Simulation summary

Crystal	Space group	Functional	Result
NbIrSi	#62	r2SCAN	bulk modulus 262 GPa
Li$_4$MnNb$_2$WO$_{12}$	#1	r2SCAN	net magnetic moment 0.00 μB per atom
brownmillerite-type Sr$_2$In$_2$O$_5$	-	HSE06	calculated band gap 2.32 eV
BiGaTeO$_6$	#163	r2SCAN	density 7.21 g/cm³; cohesive energy 4.20 eV/atom